Computed values

With r2SCAN meta-GGA, we obtain for monoclinic NbCrMnTe4 [Cm, #8] a mean Bader basin volume (Mn) of 13.5 Å³, a mean Bader basin volume (Cr) of 12.4 Å³, a mean Bader basin volume (Nb) of 16.6 Å³ and a mean Bader basin volume (Te) of 33.9 Å³. Calculations on monoclinic Fe3KCl8 [C2/m, #12] with r²SCAN+U+rVV10 yield a mean Bader basin volume (K) of 22.1 Å³, a mean Bader basin volume (Fe) of 11.7 Å³ and a mean Bader basin volume (Cl) of 30.5 Å³. Calculations on Ba2MgRhO6 [Fm-3m] with r2SCAN meta-GGA yield a mean Bader basin volume (Ba) of 20.9 Å³, a mean Bader basin volume (Mg) of 4.6 Å³, a mean Bader basin volume (Rh) of 9.4 Å³ and a mean Bader basin volume (O) of 12.5 Å³. Calculations on monoclinic In5CuS8 [C2, #5] with r2SCAN meta-GGA yield a mean Bader basin volume (Cu) of 14.4 Å³, a mean Bader basin volume (In) of 19.0 Å³ and a mean Bader basin volume (S) of 29.9 Å³. With r2SCAN meta-GGA, we obtain for orthorhombic Al3Mn2Ti3 [Immm, #71] a mean Bader basin volume (Ti) of 12.4 Å³, a mean Bader basin volume (Mn) of 16.4 Å³ and a mean Bader basin volume (Al) of 17.5 Å³. Calculations on trigonal Ir2SrBa3O9 [P-3m1, #164] with r2SCAN meta-GGA yield a mean Bader basin volume (Ba) of 22.9 Å³, a mean Bader basin volume (Sr) of 14.4 Å³, a mean Bader basin volume (Ir) of 11.1 Å³ and a mean Bader basin volume (O) of 12.8 Å³. With r²SCAN+U+rVV10, we obtain for orthorhombic CrAlO2Cl2 [Pmm2, #25] a mean Bader basin volume (Al) of 3.5 Å³, a mean Bader basin volume (Cr) of 8.1 Å³, a mean Bader basin volume (O) of 12.4 Å³ and a mean Bader basin volume (Cl) of 27.6 Å³. Calculations on triclinic C12H22CdCl2N4S2 [P-1, #2] with r²SCAN+rVV10 yield a mean Bader basin volume (N) of 14.1 Å³, a mean Bader basin volume (H) of 6.1 Å³, a mean Bader basin volume (Cd) of 15.9 Å³, a mean Bader basin volume (C) of 8.3 Å³, a mean Bader basin volume (S) of 30.0 Å³ and a mean Bader basin volume (Cl) of 33.0 Å³. With r²SCAN+rVV10, we obtain for trigonal Cu2AgSe2 [P-3m1, #164] a mean Bader basin volume (Ag) of 17.5 Å³, a mean Bader basin volume (Cu) of 13.2 Å³ and a mean Bader basin volume (Se) of 26.9 Å³. With r²SCAN+rVV10, we obtain for monoclinic Rb4P2S6 [P2_1/c, #14] a mean Bader basin volume (Rb) of 28.4 Å³, a mean Bader basin volume (P) of 10.9 Å³ and a mean Bader basin volume (S) of 35.2 Å³. With r2SCAN meta-GGA, we obtain for hexagonal In3IrRhZr3 [P-6, #174] a mean Bader basin volume (Zr) of 14.5 Å³, a mean Bader basin volume (Rh) of 22.4 Å³, a mean Bader basin volume (Ir) of 24.4 Å³ and a mean Bader basin volume (In) of 23.5 Å³. Calculations on tetragonal ordered MgGa4.5Al0.5 [P4/mmm, #123] with r2SCAN meta-GGA yield a mean Bader basin volume (Mg) of 6.3 Å³, a mean Bader basin volume (Ga) of 20.5 Å³ and a mean Bader basin volume (Al) of 14.1 Å³.